Calculated properties

Task: estimate the HSE06 on r2SCAN geometries result for F-43m SiGe containing 7.3×10²⁰ cm⁻³ of Zn_Si defects (3.12% of Si sites) (periodically doped ordered alloy, neutral impurities, r2SCAN cell parameters from before doping, excluding SOC) (remark: this method missed its lab check; the band is ill-defined at some k-points; the mass is rough, as the band is strongly mixed).
Answer: optical effective mass of holes m*_opt 0.358 mₑ and bare plasma frequency ω_p 2.37 eV

Q: What does HSE06 on r2SCAN geometries give for a Ga atom (bonded to 4 O and 1 H; to 4 O without the defect; 2.06 Å from the defect) at an O vacancy with two H 2.2 and 4.7 Å away (charge +2; as one H on metal and a hydroxyl; the missing O was bonded to 2 In, 1 Ga and 1 Zn; the metals nearest to the vacant site are Zn at 2.0 Å, Ga at 2.1 Å, In at 2.5 Å, In at 2.9 Å and Ga at 3.2 Å) in In-Ga-Zn oxide (amorphous, 1:2:1 metal atomic ratio) (remark: such values missed their lab check; a learned potential made the glass)?
A: The ⁷¹Ga C_Q is -14.8 MHz.

Task: estimate the r2SCAN+rVV10 result for Li/Zr co-doped rocksalt GaN with 12.5% Li and 25% Zr on the cation sites (unstressed, disorder represented by a single Ga30Zr12Li6N48 quasirandom cell).
Answer: V per cation 21.35 Å3

Q: What does r2SCAN+rVV10 give for the reaction Si-O + HF → Si-F + H-O of one molecule with one Si-O bond in amorphous Na2Si2O5 network (in the reactant complex for cleavage of one typical Si–O bond (length 1.67 Å, Si–O–Si angle 128°, Si center bound to 4 O, departing O to 2 Si)) (remark: a learned potential made the glass; other bonds change too)?
A: The Si(attacked)–O(leaving) distance is 1.71 angstrom, the separation between the Si under attack and the incoming molecule's F is 3.45 angstrom, the distance between the F of the molecule and the transferred H is 1.04 angstrom and the leaving O–transferred H separation is 1.34 angstrom.